| Crystal | Symmetry | System | Method | Strain energy per atom [meV/atom] | Uniaxial tensile stress (negative in compression) [GPa] |
|---|---|---|---|---|---|
| Cu$_2$Ga$_3$ | P$\bar{3}$m1 | +0.75% uniaxial strain along [0001] | PET-OMAD-S (machine-learned potential) | 0.234 | 0.649 |